Simulation summary

## Ga<sub>2</sub>B<sub>3</sub>N<sub>3</sub>Te<sub>2</sub> [P3]
HSE06+D3 results
computed bandgap: 1.22 eV

## Ca<sub>3</sub>MgNb<sub>2</sub>O<sub>9</sub> [P3c1]
HSE06 results
computed bandgap: 4.89 eV

## α-GeTe [R3m]
HSE06 results
computed bandgap: 0.74 eV
experimental value: optical gap 0.8 eV (crystalline, approximate absorption edge, probably Burstein-shifted above the true gap)

## LiAu<sub>3</sub>S<sub>2</sub> [Cccm]
HSE06 results
computed bandgap: 2.07 eV

## CsZnAs [C2/m]
HSE06 results
computed bandgap: 1.77 eV

## TlHBr<sub>2</sub> [I4/mcm]
G0W0 with spin-orbit coupling results
computed bandgap: 3.61 eV

## TmOBr [P4/nmm]
HSE06 results
remark: 4f levels left out
computed bandgap: 5.55 eV

## IBr<sub>2</sub>Cl [P2<sub>1</sub>/m]
HSE06 results
computed bandgap: 2.24 eV